Simulation summary

monoclinic PbMg5TeSSe4 (#8) was studied in DFT-r2SCAN (remark: doubtful), where its electron effective mass equals 0.44 mₑ.
Within DFT-PBEsol, rhombohedral CsMgBr3 (#166) is found to have an electron effective mass of 0.35 mₑ.
A free-standing 2D crystal of monoclinic HfSSe (#11) (thickness 1 layer) was studied in optB88-vdW (remark: doubtful: the result may have an error that comes from the set-up or the analysis), where its electron effective mass equals 0.40 mₑ.
A sheet of 2H-WSSe (P63mc) (1 layer) was studied in r²SCAN+D3(BJ), where its electron effective mass equals 0.33 mₑ.
In3AlP4 (Amm2) was studied in DFT-PBEsol, where its electron effective mass equals 0.10 mₑ.
monoclinic GeBiSbTe4 (#12) was studied in rev-vdW-DF2, where its electron effective mass equals 0.11 mₑ.
Within DFT-PBE, triclinic SrCaMg2O8 (#2) is found to have an electron effective mass of 1.72 mₑ.
Within DFT-PBE, tetragonal Ba6SiGeO10 (#121) is found to have an electron effective mass of 0.51 mₑ.
Within DFT-PBE, orthorhombic LaLuZr2O7 (#74) is found to have an electron effective mass of 0.67 mₑ.
A free-standing 2D crystal of monoclinic Sn5ZnO6 (#6) (2-layer) was studied in DFT (LDA), where its electron effective mass equals 0.69 mₑ.
orthorhombic Lu2SO2 (#46) was studied in DFT-r2SCAN, where its electron effective mass equals 0.51 mₑ.
In3AlP3Sb (Pmm2) was studied in SCAN, where its electron effective mass equals 0.08 mₑ.
Within DFT-PBEsol, rhombohedral NaLiTa2O6 (#146) (remark: doubtful) is found to have an electron effective mass of 0.84 mₑ.
Within PBE+D3(BJ), cubic CsKSnCl6 (#216) is found to have an electron effective mass of 0.58 mₑ.
Within revTPSS, Pb2SnGeCl8 (Pm) (remark: doubtful) is found to have an electron effective mass of 1.05 mₑ.
Within DFT-PBEsol, rhombohedral Ag3NbTeS3 (#160) is found to have an electron effective mass of 1.26 mₑ.